With DFT-PBEsol, we obtain for an orthorhombic lanthanum nickel germanide La3Ni2Ge2(100) slab (Immm) (6.4 Å thick film) an E_vac − EF of 3.07 eV.
Calculations on the (010) surface of MgAuBiTe3 (P21/m) (8.8 Å film) with DFT-PBEsol yield an electron affinity χ of 4.15 eV.
Calculations on a (110)-oriented film of ScPd intermetallic (around 9 Å in thickness) with DFT-PBEsol yield a unit-cell parameter a of 4.444 Å, a unit-cell edge length b of 5.178 Å, an average distance from each atom to its closest neighbor of 2.668 Å and a geometric thickness (center to center of the outermost atoms) of 8.172 Å.
With DFT-HSE06, we obtain for Cs3RbNa2As2 (P3m1) a mixing enthalpy with respect to P63/mmc Rb2NaAs and P63/mmc Cs2NaAs of 3.254 meV per atom.
With DFT (LDA), we obtain for KO (Cmce) (remark: doubtful: it includes the strain energy of another functional's geometry) an E_form of -1.28 eV atom⁻¹. Experiment gives it a formation enthalpy of -494.1 kJ/mol for K2O2 (298.15 K).
Calculations on a neutral Zn vacancy (next to 4 Te) in MgZn3SeTe3 (Cm) (32-atom cell, from the pure elements) with DFT (LDA) (remark: doubtful: it includes the strain energy of another functional's geometry) yield an E_f of 2.46 eV.
Calculations on the (101) facet of tetragonal Sr5AgZn4 intermetallic (P4/mmm) (3.7 Å thick film) with DFT-HSE06 yield a DOS within ~0.2 eV of EF of 0.712 states/eV per atom.
Calculations on orthorhombic Sr2Pd2Ga intermetallic (Immm) with MACE-MPA-0 (machine-learned potential) (remark: without LO-TO splitting) yield an ω_max(Γ) of 165 cm^-1.
Calculations on the (110) surface of TaIr (P4/mmm) (8.1 Å film) with DFT (LDA) yield an E_vac − EF of 4.46 eV.
Calculations on HfZrTa2Ge2 (I4mm) with DFT-r2SCAN yield a unit-cell parameter a of 3.863 Å and a lattice constant c of 14.82 Å.
With r²SCAN+rVV10, we obtain for substitutional Ga on the Si site (next to 1 C) in orthorhombic Si6CGe5 (C222) (on 1 of 12 sublattice sites) a substitution energy of 0.12 eV.
Calculations on tetragonal manganese aluminum silicide MnAlSi (P4/nmm) with DFT-PBEsol yield a magnetic moment per atom of 0.53 μB per atom.
Calculations on hexagonal calcium platinum germanide CaPtGe (P-62m) with DFT-PBEsol yield a K0 of 98 GPa.
With DFT-PBEsol, we obtain for SrCdH4F8 (F222) a calculated Eg of 5.66 eV.
With DFT-r2SCAN, we obtain for rhombohedral Ti2Co3Ni intermetallic (R-3m) (remark: doubtful: the cells may be in different spin or electronic states, so their differences needn't come from the stated change) a DOS within ~0.4 eV of EF of 1.306 states/eV per atom.
With PET-OMat-S (machine-learned potential), we obtain for the (10-11) facet of trigonal Li2ZrF6 (lithium hexafluorozirconate) (P-31m) (9.5 Å thick film) a surface formation energy of 0.33 J/m^2.